First-principles data

1. fcc Au(100) on tetragonal ZnGa2S4(100), lattice match 2: r2SCAN+rVV10 with HSE06 band edges (remark: this method failed a lab check: a barrier's change between two metals on one substrate) Ec − EF at the interface 1.81 eV, EF − Ev at the interface 1.76 eV
2. hexagonal NdGa2(0001) on zinc-blende AlSb(111)A, lattice match 4: r2SCAN+rVV10 with HSE06 band edges (remark: this method failed a lab check: a barrier's change between two metals on one substrate; 4f levels left out) Ec − EF at the interface 0.561 eV, EF − Ev at the interface 0.993 eV
3. cubic YZn(100) on cubic SrTiO3(100): r2SCAN+rVV10 with HSE06 band edges (remark: this method failed a lab check: a barrier's change between two metals on one substrate) Ec − EF at the interface 0.0777 eV, EF − Ev at the interface 3.26 eV
4. GaAs(110)–Hf3Si2 interface: r2SCAN with HSE06 band edges (remark: this method failed a lab check: a barrier's change between two contacts on one III–V crystal; this method failed a lab check: a barrier's change between two nitrides or other such compounds on Si or Ge) Ec − EF at the interface 0.533 eV, EF − Ev at the interface 0.693 eV
5. fcc Ag(100) on 4H SiC(10-10): r2SCAN+rVV10 with HSE06 band edges (remark: this method failed a lab check: a barrier's change between two metals on one substrate) Ec − EF at the interface 1.91 eV, EF − Ev at the interface 1.23 eV
6. monolayer Sb2Te3 on NbSe2: r2SCAN+rVV10 with HSE06 band edges (remark: this method failed a lab check: a barrier's change between two contacts, against spectra) Ec − EF at the interface 0.542 eV, EF − Ev at the interface 0.192 eV
7. cubic LaPb3(111) on hexagonal K3Sb(0001): r2SCAN+rVV10 with HSE06 band edges (remark: this method failed a lab check: a barrier's change between two metals on one substrate) Ec − EF at the interface -0.0173 eV, EF − Ev at the interface 0.886 eV
8. cubic LaSn3(100) on rock-salt MgO(100): r2SCAN+rVV10 with HSE06 band edges (remark: this method failed a lab check: a barrier's change between two metals on one substrate) Ec − EF at the interface 2.80 eV, EF − Ev at the interface 3.89 eV
9. Pm-3m RuAl(100) on P42/mnm SnO2(100), fit 2: r2SCAN+rVV10 with HSE06 band edges (remark: this method failed a lab check: a barrier's change between two metals on one substrate) Ec − EF at the interface -0.170 eV, EF − Ev at the interface 3.02 eV
10. ZrO2(100) (polar orthorhombic hafnia structure)–Ni(001) interface: r2SCAN+rVV10 with HSE06 band edges Ec − EF at the interface 1.54 eV; vs measured: Ni on ZrO2 (cubic): Schottky barrier for electrons = 2.04 eV (single crystal, (001) face, yttria-stabilised, about 0.5 monolayer Al at interface, from gap 5.80 eV minus hole barrier, XPS)
11. fcc Au(111) on orthorhombic CaTiO3(100): r2SCAN+rVV10 with HSE06 band edges (remark: this method failed a lab check: a barrier's change between two metals on one substrate) Ec − EF at the interface 0.730 eV, EF − Ev at the interface 3.20 eV
12. cubic TiN(100) on β-NaN3(11-20): r2SCAN+rVV10 with HSE06 band edges (remark: this method failed a lab check: a barrier's change between two metals on one substrate) Ec − EF at the interface 1.09 eV, EF − Ev at the interface 4.14 eV
13. P42/mnm CoGa3(111) on P-3m1 TiS2(0001): r2SCAN+rVV10 with HSE06 band edges (remark: this method failed a lab check: a barrier's change between two metals on one substrate) Ec − EF at the interface 0.240 eV, EF − Ev at the interface 0.374 eV
14. body-centered tetragonal In(110) on orthorhombic BaI2(100): r2SCAN+rVV10 with HSE06 band edges (remark: this method failed a lab check: a barrier's change between two metals on one substrate) Ec − EF at the interface 1.35 eV, EF − Ev at the interface 2.55 eV
15. Ge(111)–Bi interface: r2SCAN with HSE06 band edges Ec − EF at the interface 0.628 eV, EF − Ev at the interface 0.0250 eV
16. L21 Co2FeAl(111) on cubic BAs(111)A, lattice match 3: r2SCAN+rVV10 with HSE06 band edges (remark: this method failed a lab check: a barrier's change between two metals on one substrate) Ec − EF at the interface 0.957 eV, EF − Ev at the interface 0.797 eV